Calculated properties

The reaction Si-Si + CH3OH → Si-OCH3 + H-Si of one molecule with one Si-Si bond in amorphous hydrogenated silicon with 10 at.% hydrogen content (simulated as H₁₂Si₁₀₈) (attack on Si bonded to 4 Si at one representative 2.36 Å bond, displacing Si bonded to 4 Si at 88°, 102° and 111° to the breaking bond) was studied in r2SCAN+rVV10 (remark: a learned potential made the glass; some cells of the glass have a lower form), where its zero-point contribution to the precursor-state energy (referenced to the gas-phase molecule and pristine glass) equals 0.05 eV and its ΔE_ZPE for the reaction (starting from the free gas and the empty glass) equals 0.01 eV.
Within r2SCAN+rVV10, the reaction CH3* + H* → CH4(g) (recombinative desorption) at two top atoms that face each other across a trough (Al-CH3 and Sb-H) on otherwise bare AlSb(110) (1.61 nm² surface cell) is found to have a net charge of the reacting Al atom from Bader analysis of the transition state of 1.88 e, a net charge of the reacting Sb atom from Bader analysis of the transition state of -1.40 e, a net charge of the reacting H atom from Bader analysis of the transition state of 0.07 e and a net charge of the reacting C atom from Bader analysis of the transition state of -0.69 e.